DFT-PBEsol gives Rh3Te2 (space group Cmcm, No. 63) a density of states within about 0.2 eV of the Fermi level of 0.641 states/eV per atom.
DFT-PBE gives V_Ga⁰ in ScGaAlN3 (space group Imm2, No. 44) (30-atom simulation cell) (remark: doubtful: the moment doesn't fit the electron count, so bands are partly filled on this k-mesh) a net spin moment of the cell of 1.511 μB and a largest spin moment on one atom of 0.193 μB.
DFT-PBEsol predicts that the (0001) face of alpha-quartz-type BeF2 (12.2 Å slab) has a surface energy of 0.88 J/m².
PBE+D3(BJ) predicts that HfZrS4 (space group C2/m, No. 12) has a lattice constant a of 13.07 Å, a lattice constant b of 3.616 Å and a lattice constant c of 6.263 Å.
DFT-r2SCAN predicts that the (110) face of zinc-blende TaC (13.6 Å slab) has a density of states within about 0.2 eV of the Fermi level of 0.315 states/eV per atom.
DFT-PBEsol predicts that V_Au⁰ (site 2 of 4) in AuAg2 (space group Cm, No. 8) (36-atom simulation cell) (remark: doubtful) has a density of states within about 0.4 eV of the Fermi level of 0.254 states/eV per atom.
B3LYP predicts that Mg4SO3 (space group Pm-3m, No. 221) has a calculated band gap of 5.56 eV.
DFT-PBE predicts that the (100) face of SnSiO4 (space group P-42_1m, No. 113) (4.5 Å slab) has an ionization energy of 7.92 eV.
PET-OMat-S+D3(BJ) (machine-learned potential) predicts that CdAsP (space group I2_12_12_1, No. 24) has a shear modulus (Hill average) of 22.84 GPa, a Young's modulus (Hill average) of 57.98 GPa, an energy of mixing from CdAs2 and CdP2 in the I4122 structure of 19.78 meV/atom, a Poisson's ratio (Hill average) of 0.269, a longitudinal speed of sound in a polycrystal of 3.729 km/s and a transverse speed of sound in a polycrystal of 2.095 km/s.
DFT-PBE predicts that the (100) face of MoGeSi (space group Pmn2_1, No. 31) (6.8 Å slab) has a surface energy of 1.94 J/m².
mBJ predicts that KLiTaNbO6 (space group R3) has a hole mass (harmonic mean over directions) of 2.041 m_e.
DFT-PBE predicts that the (10-10) face of ZnGeN2 (space group R-3m, No. 166) (3.5 Å slab) has a mean distance to the nearest neighbour of 1.925 Å, a distance between the film's outermost nuclei of 3.207 Å and a shortest distance between two atoms of 1.805 Å.